DFT results

GGA-PBEsol run on Al6As2PSb3 (Pmm2) finished: average nearest-neighbor distance around P (CN = 4) = 2.424 angstrom
GGA-PBEsol run on In2VPO8 (Amm2) finished: average nearest-neighbor distance around P (CN = 4) = 1.558 angstrom
GGA-PBE run on InAl3N2P2 (Pm) finished: average nearest-neighbor distance around P (CN = 4) = 2.342 angstrom
GGA-PBEsol run on In2Ga3AlP6 (Cm) finished: average nearest-neighbor distance around P (CN = 4) = 2.421 angstrom
GGA-PBEsol run on Au4Pb2AsP2Sb (Cm) finished: average nearest-neighbor distance around P (CN = 4) = 2.352 angstrom, average nearest-neighbor distance around As (CN = 4) = 2.383 angstrom
GGA-PBE run on Ga5P3NAs (Cm) finished: average nearest-neighbor distance around P (CN = 4) = 2.371 angstrom, average nearest-neighbor distance around N (CN = 4) = 2.081 angstrom
GGA-PBEsol run on Ga5AlP6 (Cm) finished: average nearest-neighbor distance around P (CN = 4) = 2.357 angstrom
GGA-PBEsol run on Al3AsPSb (C2221) finished: average nearest-neighbor distance around P (CN = 4) = 2.402 angstrom
GGA-PBEsol run on Ga3AlSbPAs2 (Pm) finished: average nearest-neighbor distance around P (CN = 4) = 2.398 angstrom, average nearest-neighbor distance around Sb (CN = 4) = 2.595 angstrom
GGA-PBEsol run on GaAlP2 (Cm) finished: average nearest-neighbor distance around P (CN = 4) = 2.362 angstrom
GGA-PBE run on Ga10PN5As4 (Pm) finished: average nearest-neighbor distance around P (CN = 4) = 2.331 angstrom, average nearest-neighbor distance around N (CN = 4) = 2.107 angstrom
GGA-PBEsol run on In2Ga2AlAs3P2 (Cm) finished: average nearest-neighbor distance around P (CN = 4) = 2.433 angstrom, average nearest-neighbor distance around As (CN = 4) = 2.529 angstrom
GGA-PBE run on K2Na2Pb2P3N (Fmm2) finished: average nearest-neighbor distance around P (CN = 4) = 2.782 angstrom
GGA-PBEsol run on Ga3AlAsP2Sb (Pmm2) finished: average nearest-neighbor distance around P (CN = 4) = 2.398 angstrom
GGA-PBE run on Ga6P2As3Sb (Cm) finished: average nearest-neighbor distance around P (CN = 4) = 2.430 angstrom
GGA-PBEsol run on Ga2Al2PNSb2 (P2) finished: average nearest-neighbor distance around P (CN = 4) = 2.415 angstrom, average nearest-neighbor distance around N (CN = 4) = 2.020 angstrom